Calculated properties

At the r2SCAN+rVV10 level, the reaction I(g) → I(surface) on initially bare Ag(111), after adsorbing 10.4 I per nm² (0.86 nm² cell) (remark: this method missed its lab check; a rebuilt layer, which a real surface needn't reach) shows a mean reaction energy (from zero up to this coverage) of -2.26 eV.
According to r2SCAN+rVV10, the reaction 1/2 H2(g) → H(surface) on rearranged bare β-Ga2O3(010) after hydrogen adsorption to a coverage of 14.6 nm⁻² (1.37 nm^2 surface supercell) (remark: not checked against measurements; a rebuilt layer, which a real surface needn't reach) has a mean reaction energy (from zero up to this coverage) of -0.42 eV and a mean reaction energy (from 10.2 per nm² up to this coverage) of -0.04 eV.